The band of the symmetric Mo-C stretch of CH3 bonded to three Mo (one mode per cell) at the reacting site after the step NMe2* → NMe* + CH3* (earlier: NMe2 is adsorbed alone) on bare Mo(110) (1.1 nm² cell) was studied in PBEsol (remark: the product may have lower forms), where its average length of the stretching bonds equals 2.311 angstrom.

Within ωB97X-D3(BJ), the gas-phase abstraction reaction of Ti(CH3)Cl3 with CH3 to give Ti(CH2)Cl3 and CH4 is found to have a C–H bond distance (reacting bond, first reactant) of 1.10 angstrom, a Mayer bond order of the reacting C-H bond in the first reactant of 0.91, a first reactant's Hirshfeld charge on titanium of 0.45 e and a first reactant's Hirshfeld charge on carbon of -0.24 e.

Within DD-r2SCAN, boron at an interstitial site (B_{i}) in α-quartz SiO2 (spin-polarized, total moment 1 μB at charge state +2 and 0 μB at charge state +1, not the lowest-energy structure but a metastable one at charge state +1) (remark: one charge is never the lowest (negative U); one vibration describes it poorly; such barriers missed their lab check, and real ones can be far lower) is found to have a Marcus-theory energy barrier to electron capture, initial charge +2 of 0.35 eV, a hole capture barrier Eb (classical, CCD, initial charge state q = +1) of 0.98 eV and a ΔEb for h⁺ capture (Marcus), initial charge state +1 of 0.61 eV.

Within RPBE on r2SCAN geometries, Sb substituting for Ti in amorphous Ti47N33O20 (sample mean, one value per site) (remark: not checked against measurements; a learned potential made the glass; some hops differ from the host atom's; only 2 sites gave a value; sites were chosen for an easy hop of the host's atom) is found to have an Eb(solute–V_Ti), neighbouring pair, positive for attraction of 0.74 eV.

Within r2SCAN+rVV10, pristine rutile GeO2(110) after adsorption of 3.7 HF/nm² (lateral cell area of 1.07 nm²) (remark: sensitive to the slab's thickness) is found to have a valence band maximum of the slab's upper half relative to vacuum of -8.14 eV and an E_CBM − E_vac for the slab's top half of -4.96 eV.

The Si-O pair (Si on Al's site and interstitial O) in RuAl in Pm-3m (CsCl type structure, 108-site supercell) was studied in r²SCAN, where its d(Si–O) in the lowest-energy structure found equals 4.46 angstrom.

Within r²SCAN, carbon-site oxygen paired with silicon-site boron (O_{C}–B_{Si}) in 3C-SiC (3C polytype, charge +1, C3v symmetry, local vibrational mode: the only one, mostly of atoms other than the defect's B and O, 2-fold degenerate, in a phonon gap) (remark: its lab check passed, but had no case like this) is found to have a harmonic vibrational wavenumber of 700 cm^-1 and a harmonic vibrational frequency with the defect's ¹¹B replaced by ¹⁰B of 702 cm^-1.

Within LAK on r2SCAN geometries, an O atom (bonded to 4 Zn; 2.53 Å from the defect) at an O vacancy holding two H (charge 0; as two H on metals; the missing O was bonded to 4 Zn; nearest metals Zn at 1.6 Å, Zn at 2.1 Å, Zn at 2.1 Å, Zn at 2.7 Å and Zn at 3.5 Å) in amorphous Ga-Zn-O with Ga:Zn = 1:5 (remark: such values missed their lab check; a learned potential made the glass; includes a lasting rearrangement of the glass) is found to have a ¹⁷O quadrupole coupling constant (C_Q) of -2.09 MHz.

Within rev-vdW-DF2, ScCp3 adsorbed on Sc/Si-terminated ScSi(010) (axes c < a < b) (remark: this method missed its lab check; an adsorbate's ring lies on the surface, and has nearly left its metal) is found to have an adsorbate binding energy (negative = attractive) of -1.96 eV.

Within ωB97X-D3(BJ), the IrCl3···SiH2Cl2 precursor complex on the gas-phase silylation pathway to Ir(SiHCl2)Cl2 + HCl (triplet spin state) is found to have a H–Cl distance (bond formed in the reaction) of 2.62 angstrom and a H-Cl MBO (bond formed on reaction) of 0.00.

One H2O molecule in a-GeSe (guest in the most stable position of one cell, its centre 1.11 Å from the nearest atom of the empty glass, nearest guest–host pair O–Ge at 2.00 Å) was studied in r2SCAN+rVV10 (remark: not checked against measurements; a learned potential made the glass), where its incorporation energy relative to the isolated gas species (negative if bound) equals -0.49 eV and its zero-point correction to the dissolution energy equals 0.07 eV.

Within PBEsol, a single W adatom on Ta(110) with Ir in a quarter of its top layer (remark: the same calculation in r2SCAN+rVV10 missed its lab check on metal adatoms; the added element's arrangement is assumed) is found to have a ΔE_ads from the free atom (negative = exothermic) of -7.366 eV.

Within PBEsol, the band of the bend of OH bonded to two Hf (the 2nd highest in wavenumber of 7 such; one mode per cell) at the reacting site after the step O-HfCl3* + H2O → O-HfCl2(OH)* + HCl (earlier: HfCl4 binds at O-H and loses Cl as HCl) on HfO2 (amorphous, surface OH: 6.7 nm⁻²) (lateral cell size 1.2 nm²) (remark: not checked against measurements; one small patch, and a learned potential made the glass; the product may have lower forms; rough, from few k-points) is found to have an in-plane infrared intensity Ix + Iy per cell of 130 km/mol.

the gas-phase silylation Ti(CH3)2Cp2 + SiH4 → Ti(SiH3)(CH3)2Cp + CpH was studied in ωB97X-D3(BJ), where its d(Ti–Si) of the new bond in the first product equals 2.56 angstrom, its MBO(Ti–Si) for the new bond in the first product equals 0.89, its partial atomic charge (Hirshfeld) on Ti in product 1 equals 0.36 e, its r(H–C) for the bond formed in the second product equals 1.11 angstrom and its Mayer bond order (MBO) of the newly formed H–C bond in the second product equals 0.92.

Vacancy-mediated migration of iron in hexagonal B2 Nb1 in P6/mmm, No. 191 (substituting for Nb, as a complex with a vacant Nb site) was studied in RPBE on r2SCAN geometries (remark: the same calculation in r2SCAN missed its lab check; an upper bound), where its activation energy for diffusion with a frozen-in vacancy concentration equals 4.56 eV.

Within ωB97M-V/SMD//B3LYP-D4, the second transition-state structure of Si-N bond rupture in aqueous SiH(OH)2-NHSiH3 (Si₃N₄ cluster) by HF with added HCl (3 further explicit waters, etchant at 1 mol/L, its parts already together, associative path; at this point: Si-N breaks) is found to have a Si-N WBO (bond to leaving group) of 0.05, an intrinsic atomic orbital (IAO) charge on the Si center of 1.74 e and an IAO charge on the leaving N of -1.03 e.